DFT results

With r2SCAN meta-GGA, we obtain for an O atom (bonded to 1 In, 1 Ga and 1 Zn; to 2 In, 1 Ga and 1 Zn without the defect; 2.68 Å from the defect) at interstitial H (charge -1; as a hydroxyl; nearest metals In at 2.5 Å, Ga at 2.6 Å, Ga at 2.7 Å, In at 2.8 Å and Ga at 2.9 Å) in amorphous InGaZnO4 (remark: not checked against measurements; a learned potential made the glass; metals trap two of the electrons, and in HSE06 such forms are almost never as stable as charge +1; without the cell's charged background, about 0.2 eV higher per unit of positive charge; with the core hole its sign may differ) an initial-state O 1s core-level binding energy shift relative to the O average in the defect-free film of -0.10 eV and an initial-state O 1s core-level binding energy shift relative to the same atom in the defect-free structure of -0.13 eV.
With transition-state theory on rev-vdW-DF2//r²SCAN+rVV10, we obtain for bis(2,4-dimethylpentadienyl)ruthenium adsorbed on a full inhibitor layer of bis(dimethylamino)dimethylsilane (bound by SiMe2(NMe2)2 + H* → SiC4H12N* + C2H7N; 0.7 per nm²) on SiOCH model surface of methylated a-SiO2 (2.8 Si-CH3/nm², 1.4 OH/nm²) (1.45 nm² surface unit cell) (remark: not checked against measurements; one patch of a glass that a learned potential made; the slab may have a lower form; with estimated vibrations) a common logarithm of k_des in s⁻¹ for the molecularly adsorbed species leaving intact at 150 °C of 12.5.